harmonic transition-state theory on rev-vdW-DF2 predicts that SiHCl₂* → SiHCl* + Cl* on W(110) (remark: this method missed its lab check on barriers; the saddle is mainly another motion than the bond's breaking) has a decadic logarithm of the forward rate coefficient in s⁻¹ at 200 °C of 12.3, a decadic logarithm of the forward rate coefficient in s⁻¹ at 300 °C of 12.3, a decadic logarithm of the forward rate coefficient in s⁻¹ at 400 °C of 12.3 and a log10 kb (s⁻¹ per site, unit coverages) at 300 °C of 3.3.
harmonic transition-state theory on RPBE//rev-vdW-DF2 predicts that *Al(CH₃)₃Cl → *Al(CH₃)₃ + *Cl on the Al/Rh-terminated RhAl(110) facet (remark: a pose with a barely broken bond is lower) has a decadic logarithm of the forward rate coefficient in s⁻¹ at 200 °C of 11.4, a decadic logarithm of the forward rate coefficient in s⁻¹ at 300 °C of 11.6 and a decadic logarithm of the forward rate coefficient in s⁻¹ at 400 °C of 11.7.
harmonic transition-state theory on r2SCAN+rVV10//rev-vdW-DF2 gives the reaction AlH3(N(CH3)3)* → AlH2(N(CH3)3)* + H* on Al/Ni-terminated NiAl(110) precovered with 1.2 acac per nm² (1.64 nm² cell, acac: acetylacetonate) (remark: the same calculation in rev-vdW-DF2 missed its lab check on clean surfaces' barriers; may be too fast, as any rise to the separated fragments isn't counted) a decadic logarithm of the forward rate coefficient in s⁻¹ at 200 °C of 13.0, a decadic logarithm of the forward rate coefficient in s⁻¹ at 300 °C of 13.1, a decadic logarithm of the forward rate coefficient in s⁻¹ at 400 °C of 13.1 and a decadic logarithm of the reactive sticking coefficient at 300 °C in the absence of blocking by the layer of 0.0.
harmonic transition-state theory on optB88-vdW//rev-vdW-DF2 predicts that the reaction CHC(CF3)O* + O* → CC(CF3)O* + OH* on Ru(0001) (remark: the same calculation in rev-vdW-DF2 missed its lab check on barriers) has a log10(kf/s⁻¹) at 200 °C, per site at unit coverages of -2.9, a log10(kf/s⁻¹) at 300 °C, per site at unit coverages of 0.0, a log10(kf/s⁻¹) at 400 °C, per site at unit coverages of 2.0 and a log10 kb (s⁻¹ per site, unit coverages) at 300 °C of 4.6.
harmonic transition-state theory on optB88-vdW//rev-vdW-DF2 predicts that the reaction MoNI3* → MoNI2* + I* on Mo/N-terminated β-Mo2N(001) (remark: the same calculation in rev-vdW-DF2 missed its lab check on barriers; the program warned about an electronic state) has a decadic logarithm of the forward rate coefficient in s⁻¹ at 200 °C of 11.9, a decadic logarithm of the forward rate coefficient in s⁻¹ at 300 °C of 12.0, a decadic logarithm of the forward rate coefficient in s⁻¹ at 400 °C of 12.0 and a log10 kb (s⁻¹ per site, unit coverages) at 300 °C of 8.2.
harmonic transition-state theory on optB88-vdW//rev-vdW-DF2 gives the reaction TiI4* + Si* → TiI3* + SiI* on Si/Ti-terminated C54-TiSi2(131) (axes a < b < c) (remark: the same calculation in rev-vdW-DF2 missed its lab check on barriers; close to its periodic image, so may depend on the cell's size) a log10(kf/s⁻¹) at 200 °C, per site at unit coverages of 0.7, a log10(kf/s⁻¹) at 300 °C, per site at unit coverages of 2.7 and a log10(kf/s⁻¹) at 400 °C, per site at unit coverages of 4.2.
harmonic transition-state theory on RPBE//rev-vdW-DF2 gives the reaction CH3F* → CH3* + F* on Si-terminated NbSi2(10-12) (remark: a structure isn't fully relaxed; the reactant is unbound in this method, so this means little) a decadic logarithm of the forward rate coefficient in s⁻¹ at 200 °C of 5.5, a decadic logarithm of the forward rate coefficient in s⁻¹ at 300 °C of 6.9 and a decadic logarithm of the forward rate coefficient in s⁻¹ at 400 °C of 7.9.
harmonic transition-state theory on optB88-vdW//rev-vdW-DF2 gives the reaction Al(CH3CH(CH2)CH3)3Cl* → Al(CH3CH(CH2)CH3)2Cl* + CH3CH(CH2)CH3* on Al-terminated Al3Ti(110) (remark: the same calculation in rev-vdW-DF2 missed its lab check on barriers; no saddle, as the path falls straight to the products) a decadic logarithm of the forward rate coefficient in s⁻¹ at 200 °C of 9.5, a decadic logarithm of the forward rate coefficient in s⁻¹ at 300 °C of 10.1, a decadic logarithm of the forward rate coefficient in s⁻¹ at 400 °C of 10.5 and a log10 kb (s⁻¹ per site, unit coverages) at 300 °C of 8.2.
harmonic transition-state theory on RPBE//rev-vdW-DF2 predicts that H loss from C₆H₆* to give H* and cyclic CCHCHCHCHCH* on Mo(321) has a decadic logarithm of the forward rate coefficient in s⁻¹ at 200 °C of 3.2, a decadic logarithm of the forward rate coefficient in s⁻¹ at 300 °C of 5.0, a decadic logarithm of the forward rate coefficient in s⁻¹ at 400 °C of 6.2, a log10 kb (s⁻¹ per site, unit coverages) at 300 °C of 3.6 and a log10 of the reactive sticking probability at 300 °C of -3.2.
harmonic transition-state theory on r2SCAN+rVV10//rev-vdW-DF2 gives Ta(CH₃)Cl(ads) → Ta(CH₃)(ads) + Cl(ads) on Si-terminated TaSi₂(101̄2) (remark: the same calculation in rev-vdW-DF2 missed its lab check on barriers) a decadic logarithm of the forward rate coefficient in s⁻¹ at 200 °C of 4.9, a decadic logarithm of the forward rate coefficient in s⁻¹ at 300 °C of 6.5, a decadic logarithm of the forward rate coefficient in s⁻¹ at 400 °C of 7.6 and a log10 kb (s⁻¹ per site, unit coverages) at 300 °C of 8.1.
harmonic transition-state theory on optB88-vdW//rev-vdW-DF2 predicts that the reaction Ir(Cp)* + O* → Ir(cyclo[CCHCHCHCH])* + OH* on Ir(211) (remark: the same calculation in rev-vdW-DF2 missed its lab check on barriers) has a log10(kf/s⁻¹) at 200 °C, per site at unit coverages of 1.0, a log10(kf/s⁻¹) at 300 °C, per site at unit coverages of 3.1, a log10(kf/s⁻¹) at 400 °C, per site at unit coverages of 4.6 and a log10 kb (s⁻¹ per site, unit coverages) at 300 °C of 4.7.
harmonic transition-state theory on RPBE//rev-vdW-DF2 predicts that the reaction Ni(Me-amd)* + H* → Ni* + HMe-amd* on Ni(111) (HMe-amd: N,N'-dimethylacetamidine, Me-amd: N,N'-dimethylacetamidinate) has a log10(kf/s⁻¹) at 200 °C, per site at unit coverages of 2.0, a log10(kf/s⁻¹) at 300 °C, per site at unit coverages of 4.1, a log10(kf/s⁻¹) at 400 °C, per site at unit coverages of 5.6 and a log10 kb (s⁻¹ per site, unit coverages) at 300 °C of 11.6.